Computed values

According to DFT-HSE06, monoclinic Sc2Ti2O7 (C2/m) has a computed least direct gap of 5.58 eV.
According to diffusion Monte Carlo on cohesion (with LDA's fixed nodes), Sc4C3 (I-43d) has a cohesive energy by diffusion Monte Carlo of 6.00 eV per atom.
According to DFT-r2SCAN, tetragonal LaCo2Ge2 (I4/mmm) has a gain of a non-collinear order over the lowest collinear one of 0.0 meV per magnetic atom, a gain of a non-collinear order with the crystal held of 0.0 meV per magnetic atom, a gain of a non-coplanar order over the lowest flat or collinear one of 0.0 meV per magnetic atom, a gain of the lowest order found, collinear or not, over the try's own of 0.0 meV per magnetic atom, a net moment per magnetic atom with spins free to turn of 0.00 μB and a magnetisation with spins free to turn of 0.00 T.
In the lab, NaN3 (R-3m) shows a density of 1.846 g/cm³ (F5_1, trigonal). According to DFT-r2SCAN, β-sodium azide has a density of 1.88 g/cm³, an energy above competing phases of -18 meV/atom and a cohesive energy of 3.99 eV/atom.
According to DFT-HSE06, Li2BeSiO4 (C2221) has a computed band gap of 7.7 eV.
At the r2SCAN+rVV10 level, Bi2Sn2Te5 (P-3m1) shows a shear modulus of 22 GPa and a Young's modulus of 55 GPa.
At the DFT-r2SCAN level, CuZn2InSe4 (Cm) shows a shear modulus of 26 GPa and a Young's modulus of 68 GPa.
According to DFT-r2SCAN, the orthorhombic Ta5B6 (101) surface (Cmmm) has a work function of 4.3 eV.
At the DFT-r2SCAN level, rhombohedral BaRh12B6 (R-3m) shows a computed band gap of 0.0 eV.
According to r2SCAN+rVV10, orthorhombic NdTiBi3 (Pbcm) has an energy of formation of -0.6 eV/atom.
At the r2SCAN+U level, thortveitite-type manganese(II) pyrovanadate shows a gain of a spin spiral over the lowest collinear order of 0.0 meV per magnetic atom, a share of a twist's cost that competing couplings take away of 5 %, an angle from collinear of the spiral's nearest spins that turn of 0.00 ° and a twist of the spin spiral of 0 ° per nm.
At the DFT-r2SCAN level, the trigonal HgAs2O6 (10-12) surface (P-31m) shows an ionization energy of 7.6 eV.